First-principles data

[PBE0-D3(BJ)//ωB97X-D3(BJ)] gas-phase dissociation PH(NEt2)2 → PH(NEt2) + NEt2 (remark: not checked against measurements): BDE(0 K) = 2.65 eV